DFT results

amorphous InGaZnO4, O atom (bonded to 1 In, 1 Ga and 1 Zn; 2.95 Å from the defect) at an O vacancy (charge +2; the missing O was bonded to 3 In and 1 Zn; nearest metals In at 2.1 Å, Zn at 2.2 Å, In at 2.4 Å, In at 2.9 Å and Ga at 3.0 Å)
functional: DFT-r2SCAN
remark: such values missed their lab check; a learned potential made the glass
oxygen-17 quadrupolar coupling C_Q: 4.65 MHz
quadrupole asymmetry parameter η: 0.78